First-principles data

cassiterite (SnO$_2$), F$_{\mathrm{i}}$[0] center, 24-site supercell, μ_Sn at the Sn-rich limit by r2SCAN+rVV10 (remark: doubtful: it includes the strain energy of another functional's geometry) → formation energy 0.99 eV
Ni (Fm-3m), (001) surface, 13.9 Å film by PET-OMat-S (machine-learned potential) → surface energy 2.44 J/m2 [measured: Ni (fcc, Fm-3m): mean surface energy = 1.8 J/m²]
Si$_3$Ge$_5$ (#215) by r2SCAN → volume 21.8 Å³/atom
IrRu$_3$Se$_8$ (#148) by MACE-MPA-0 (machine-learned potential) → bulk modulus 173 GPa